DFT results

r2SCAN with a full core hole gives an O atom (neighbours Ga at 1.82 Å (which has 4 O), In at 2.10 Å (4 O), In at 2.11 Å (6 O)) in amorphous InGaZnO₄ (sample 7, generated by quenching, no defect introduced, smeared by 1 eV, energy axis anchored to the peak position measured for ZnO) (remark: not checked against measurements; a learned potential made the glass) an O K-edge XANES peak height (absolute cross section, peak 1 of 3) of 0.92 Mb, an O K-edge XAS peak cross-section (peak 2 of 3) of 0.99 Mb and an absolute height of the 3rd of 3 oxygen K-edge absorption peaks of 0.33 Mb.
LAK with a full core hole on r2SCAN geometries predicts that an O atom (of a hydroxyl; neighbours In at 2.12 Å (which has 6 O), In at 2.27 Å (5 O), In at 2.31 Å (6 O); H at 1.002 Å; 1.0 Å from the defect) at interstitial H (charge +1; as a hydroxyl; nearest metals In at 2.7 Å, In at 2.7 Å, In at 2.8 Å, In at 2.8 Å and In at 2.9 Å) in a-InGaZnO (In:Ga:Zn = 10:1:1) (convolved with a 1 eV broadening function, energies calibrated on the observed peak of ZnO) (remark: not checked against measurements; a learned potential made the glass) has an O K-edge XANES peak height (absolute cross section, peak 1 of 2) of 0.84 Mb and an O K-edge XAS peak cross-section (peak 2 of 2) of 1.33 Mb.